Calculated properties

According to r2SCAN, a silver dopant on a zirconium site in Hf1 O4 Zr1 (Cmmm) (remark: the spin is unsure) has a local magnetic moment on the Ag atom in charge state -1, within its PAW sphere of 0.78 Bohr magnetons and a local magnetic moment on the Ag atom in charge state -2, within its PAW sphere of 0.52 Bohr magnetons.